1. OH-terminated amorphous InGaZnO4 (6.9 OH nm⁻²), band of the bend of OH bonded to Ga and Mo (mixed with the Mo-Cl stretch of Cl bonded to Mo; the lower in wavenumber of 2 such; one mode per cell) at the reacting site after the step O-H* + MoO2Cl2 → O-MoO2Cl* + HCl, 1.2 nm² cell: r2SCAN+rVV10 (remark: such values missed their lab check in r2SCAN+rVV10; one small patch, and a learned potential made the glass; the product may have lower forms; less sure, as it couples to atoms that were held) harmonic wavenumber 407 cm-1
2. 3C-SiC (F-43m) with Pb on 1.56% of the C sites (7.6×10²⁰ cm⁻³), periodic array of neutral dopants, at the undoped r2SCAN lattice, no spin-orbit coupling: LAK on r2SCAN geometries (remark: not checked against measurements) theoretical mean energy of the second-lowest impurity band in the gap (above the valence band edge) 1.25 eV, theoretical bottom of the second-lowest impurity band in the gap (above the valence band edge) 1.09 eV, theoretical top of the second-lowest impurity band in the gap (above the valence band edge) 1.43 eV, filling of the second-lowest impurity band in the gap 100 %, share on Pb of the second-lowest impurity band in the gap 31 %, share on Pb's neighbors of the second-lowest impurity band in the gap 21 %
3. substrate-free Hf0.5Zr0.5O2 film with a thickness of 8 cation layers, cut parallel to the (101) plane of the polar Pca21 crystal, polar axis c, Hf and Zr in alternate planes, with 3 × (O added as a peroxide) on each face per 37 Å² cell: LDA on r2SCAN+rVV10 geometries (remark: not checked against measurements; includes the effect of the field from its faces' net charge) excess energy per surface area (mean of both faces, relative to the crystal and free O2 at 0 K) 1.939 J/m², energy relative to the bulk monoclinic (P21/c) phase and free O2 at 0 K 600.1 meV per cation
4. bare β-Si3N4 (10-10) surface, surface Si atom (bonded to 3 N, and to C of the adsorbate; 0.4 Å above the adsorbate-free surface's top heavy atom) beside intact adsorbed acetic acid, coverage 0.76 per nm²: r2SCAN on r2SCAN+rVV10 geometries (remark: at best metastable, as a reacted form is lower; a bond of the surface opens) Bader charge of Si (ground state) 2.96 e, Bader charge of Si (with the core hole, counting its charge) 2.56 e
5. monoclinic HfO2 (P21/c), calcium at the hafnium position adjacent to niobium at the hafnium position (Ca(Hf)–Nb(Hf)), in its lowest form at each charge: r2SCAN (remark: the supercell may bias an open shell's anisotropy; not checked against measurements) slope of the formation energy with tensile biaxial strain in the (001) plane (charge -2, Fermi level at the valence band top) -185 meV/%, slope of the formation energy with tensile strain under uniaxial stress along [100] (charge -2, Fermi level at the valence band top) -127 meV/%
6. Ir(CH2CHCH2)3* + O* → Ir(CH2CHCH2)2(CH2CCH2)* + OH* over Ir(211) at an O precoverage of 7.7 per nm², 1.82 nm² cell: rev-vdW-DF2 (remark: this method missed its lab check on clean surfaces' barriers; the surface itself rearranges; the layer rearranges into a higher form than its reference, and a lower one may exist; it binds differently on the clean surface; the clean surface's cell may differ in width) energy of the transition state less that on the clean surface, both relative to the gas 2.99 eV
7. Cl-covered Ge(110), reaction SiH3(g) + Cl* → SiH3Cl(g) (abstraction by a radical) at a surface Ge atom, 1.36 nm² cell: r2SCAN+rVV10 (remark: includes the strain of a crowded layer) zero-point correction to the reaction energy (from the separated reactants to the separated products) 0.09 eV
8. wet-chemical step in which aqueous HF2⁻ breaks the Si-Cl bond on post-halogen-etch silicon (modeled as the cluster Si(SiH3)3-Cl), 3 further explicit waters, etchant at 1 mol/L, associative path: ωB97M-V/SMD//B3LYP-D4 (remark: this method missed its lab check) electronic energy of the reactant complex relative to the separated reactants -41.4 kJ/mol, electronic energy of the first transition state relative to the separated reactants (Si-F forms) -43.0 kJ/mol, electronic energy of the intermediate relative to the separated reactants (adduct) -81.0 kJ/mol, electronic energy of the product complex relative to the separated reactants -89.8 kJ/mol
9. antipolar orthorhombic HfO2 (Pbca) with 12.5 cat.% Gd, 6.25 cat.% Si and charge-compensating oxygen vacancies (3.12% of O sites), stress-free, one quasi-random Hf26Gd4Si2O62 cell: HSE06 on r2SCAN+rVV10 geometries (remark: not checked against measurements; the polar phase is strongly distorted) energy relative to the polar Pca21 phase 14.0 meV per formula unit
10. OH-terminated amorphous SiO2 (4.1 OH nm⁻²), band of the Hf-O stretch of OH bonded to Hf (the higher in wavenumber of 2 such; one mode per cell) at the reacting site after the step O-H* + O-Hf(OH)3* → (O)2Hf(OH)2* + H2O (earlier: HfCl4 binds at O-H and loses Cl as HCl, then H2O replaces the grafted group's Cl with OH, releasing HCl (three times)), 1.5 nm² cell: r2SCAN+rVV10 (remark: not checked against measurements; one small patch, and a learned potential made the glass; the product may have lower forms) infrared intensity (per cell, field normal to the surface) 110 km/mol
11. a single Pd adatom at a B step (with a triangular microfacet) of Ag(111): transition-state theory on PBEsol with r2SCAN+rVV10's prefactor (remark: the same calculation in r2SCAN+rVV10 missed its lab check on barriers; the prefactor is assumed, and may be tenfold off; only a scale, as the barrier is under 3 kT) rate per path of descending the step by exchange (25 °C) 1.1e+11 s⁻¹, rate per path of descending the step by exchange (100 °C) 1.9e+11 s⁻¹, rate per path of descending the step by exchange (250 °C) 3.7e+11 s⁻¹, rate per path of descending the step by exchange (400 °C) 5.3e+11 s⁻¹
12. clean α-Al2O3(1-102) surface, S atom (in C2H5S; bonded to C, and to Al of the surface; accepting an H bond from O) of reacted EtSH (split into C2H5S (on Al) and H (on O)), coverage 0.82 per nm²: r2SCAN ΔSCF on r2SCAN+rVV10 geometries (remark: its lab check passed, but had no case like this; other products may be lower) core-level S 2p3/2 binding energy (from the vacuum level of the adsorbate-free surface, calibrated to one measured line) 166.67 eV